When SrLaFeReO6 (space group P4/mmm, #123) is calculated with r²SCAN+U, the bulk modulus B_0 is 187 GPa.
When BaTi3Ga5 (space group Cm, #8) is calculated with DFT-r2SCAN, the volume is 20.2 Å^3/atom.
When BaSr2MoSe6 (space group P1) is calculated with DFT-r2SCAN, the volume is 29.2 Å^3/atom.
We ran DFT-r2SCAN on Y3Co6Al2 (space group Im-3m, #229) and found that its volume is 16.1 Å^3/atom.
We ran DFT-r2SCAN on Fe7Pd4Ga (space group P-3m1) and found that its ρ is 9.20 g/cm³, its energy relative to competing phases is 86 meV/atom, its cohesive energy is 4.45 eV/atom and its N(E_F) is 0.73 per eV per atom.
We ran DFT-r2SCAN on Ca4Ga2SnN6 (space group C2/m) and found that its magnetic moment is 0.00 μB/atom.
We ran DFT-r2SCAN on Sc6Ir16Si7 (space group Fm-3m) and found that its formation energy from the elements is -0.88 eV/atom.
We ran r²SCAN+rVV10 on MoSbO5 (space group Cc) and found that its volume is 12.2 Å^3/atom.
We ran DFT-r2SCAN on Ti2GeO2 (space group Pmmn) (remark: the magnetic order is undecided) and found that its magnetic moment is 0.00 μB/atom.
When TiHg (space group P4/mmm, #123) is calculated with DFT-r2SCAN, the ρ is 11.09 g/cm³, the energy relative to competing phases is -29 meV/atom, the cohesive energy is 2.70 eV/atom and the N(E_F) is 0.67 per eV per atom.
When Ca2Tc3O8 (space group C2/m, #12) is calculated with the RPA on the spins' coupling (on r²SCAN+U's orbitals), the FM stabilisation energy in the random-phase approximation (RPA) is -68 meV per magnetic atom.
We ran DFT-HSE06 on Pt2TiO6 (space group Cmmm, #65) and found that its volume is 10.6 Å^3/atom.
When Mg3NiFe2O4(BO3)2 (space group Pbam, #55) is calculated with r²SCAN+U, the modulus of elasticity in shear is 87 GPa and the elastic modulus (E) is 224 GPa.
When Sr3MnAsF5 (space group P63mc) is calculated with r²SCAN+U, the formation energy from the elements is -3.35 eV/atom.
We ran DFT-HSE06 on iron(II) oxide (space group C2/c, #15) and found that its average altermagnetic splitting ⟨ΔE⟩ from HSE06 is 0.036 eV.
We ran r²SCAN+U on Sr2YCoO5 (space group P-1) and found that its ρ is 5.65 g/cm³ and its energy relative to competing phases is 26 meV/atom.
When the (001) surface of SbAs (space group Pnma) is calculated with r²SCAN+rVV10, the E_surf is 0.33 J/m2.
We ran DFT-r2SCAN on W3Co2Al (space group P4/mmm, #123) and found that its formation energy from the elements is -0.08 eV/atom.
When LaAgMgSe3 (space group Cmcm, #63) is calculated with r²SCAN+rVV10, the ρ is 6.10 g/cm³, the energy relative to competing phases is 83 meV/atom and the cohesive energy is 4.32 eV/atom.
We ran DFT-r2SCAN on Ti2RuO6 (space group I41/amd) and found that its ρ is 4.65 g/cm³, its energy relative to competing phases is 109 meV/atom, its cohesive energy is 6.14 eV/atom and its N(E_F) is 0.22 per eV per atom.
When Cu2NiO3 (space group P-1, #2) is calculated with r²SCAN+U, the formation energy from the elements is -0.94 eV/atom.
We ran DFT-r2SCAN on BaSiH6 (space group R-3m, #166) and found that its formation energy from the elements is -0.30 eV/atom.
When Y2RuO5 (space group C2/m, #12) is calculated with DFT-r2SCAN (remark: the magnetic order is undecided), the magnetic moment is 0.00 μB/atom.
When Sr3La2Sb4 (space group Pnma, #62) is calculated with DFT-r2SCAN, the formation energy from the elements is -1.37 eV/atom.
When a Fe2GeO5(112) slab (space group P42/mbc, #135) is calculated with DFT-r2SCAN, the ionization energy is 6.51 eV.
When U2Nb (space group P63/mmc, #194) (treated as non-magnetic) is calculated with DFT-r2SCAN, the ρ is 16.22 g/cm³, the cohesive energy is 5.83 eV/atom and the N(E_F) is 1.235 per eV per atom.
When antifluorite potassium oxide is calculated with DFT-HSE06, the theoretical minimum direct band gap is 3.66 eV.
When MgVSiO4 (space group Imma, #74) is calculated with DFT-HSE06, the theoretical minimum direct band gap is 4.10 eV.
We ran DFT-r2SCAN on GaHf3N5 (space group I-4m2, #119) (remark: the magnetic order is undecided) and found that its largest atomic magnetic moment is 0.12 Bohr magnetons, its J_s is 0.03 T and its magnitude of the spin polarization at the Fermi level is 68 %.
When Ti3CrCo4Si4 (space group Pm, #6) is calculated with DFT-r2SCAN, the magnetic moment is 0.00 μB/atom.
We ran DFT-r2SCAN on Li2NbV4Mo7N16 (space group Amm2, #38) and found that its formation energy from the elements is -0.88 eV/atom.
When InGaV2O6 (space group Pna21, #33) is calculated with r²SCAN+U, the theoretical energy gap is 1.33 eV.